Computed values

Within RPBE on r2SCAN+rVV10 geometries, a shorted capacitor of polar (Pca21) Hf0.5Zr0.5O2 (001) between Mo(110) electrodes (8 cation planes thick, ordered alloy, bcc Mo strained to fit the film, abrupt single-domain model, polarization counted from cubic fluorite, with Ta in place of the metal of the electrode's first plane at its top interface, polarized toward the top interface) (remark: not checked against measurements) is found to have a shift of the top interface's electron barrier from the unmodified interface's of -0.26 eV.
a shorted capacitor of wurtzite Al0.67Sc0.33N (0001) between Mo(110) electrodes (8 cation planes thick, ordered alloy with zigzag chains of the rarer cation, bcc Mo strained to fit the film, single domain, with Ti in place of the metal of the electrode's first plane at its top interface, polarized toward the top interface) was studied in RPBE on r2SCAN+rVV10 geometries (remark: not checked against measurements; an interface reacted), where its shift of the top interface's electron barrier from the unmodified interface's equals -0.53 eV.